DFT results

## triclinic C18H14MnN8O4 (P-1)
r2SCAN+rVV10 results
specific heat at constant volume at 298 K: 1.16 kJ/(kg K)

## tetragonal ScNbSi2O8 (I-4m2)
r2SCAN meta-GGA results
specific heat at constant volume at 298 K: 0.610 kJ/(kg K)

## orthorhombic NdTiO3 (Pnma)
r2SCAN+U results
specific heat at constant volume at 298 K: 0.417 kJ/(kg K)

## monoclinic SrW2O6 (C2/m)
r2SCAN+U results
specific heat at constant volume at 298 K: 0.309 kJ/(kg K)

## K3OCl (Pnma)
r2SCAN+rVV10 results
specific heat at constant volume at 298 K: 0.702 kJ/(kg K)

## orthorhombic BaCaMgSb2 (Cmc21)
r2SCAN+rVV10 results
specific heat at constant volume at 298 K: 0.269 kJ/(kg K)

## orthorhombic Dy2OS2 (Pnma)
r2SCAN meta-GGA results
specific heat at constant volume at 298 K: 0.272 kJ/(kg K)

## triclinic Fe12O13 (P1)
r2SCAN+U results
specific heat at constant volume at 298 K: 0.587 kJ/(kg K)

## trigonal magnesium arsenide
r2SCAN meta-GGA results
specific heat at constant volume at 298 K: 0.518 kJ/(kg K)

## MgFeSiO4 olivine
r2SCAN+U results
specific heat at constant volume at 298 K: 0.703 kJ/(kg K)

## hexagonal Gd3AlVS7 (P63)
r2SCAN meta-GGA results
specific heat at constant volume at 298 K: 0.348 kJ/(kg K)

## PdSeO3 (P21/m)
r2SCAN+rVV10 results
specific heat at constant volume at 298 K: 0.400 kJ/(kg K)

## rock-salt calcium telluride (Fm-3m)
r2SCAN+rVV10 results
specific heat at constant volume at 298 K: 0.287 kJ/(kg K)

## tetragonal samarium vanadate (I41/amd)
r2SCAN meta-GGA results
specific heat at constant volume at 298 K: 0.420 kJ/(kg K)

## orthorhombic Mg2GaTaN4 (Pmn21)
r2SCAN meta-GGA results
specific heat at constant volume at 298 K: 0.400 kJ/(kg K)

## rhombohedral BOYS (R-3)
r2SCAN meta-GGA results
specific heat at constant volume at 298 K: 0.518 kJ/(kg K)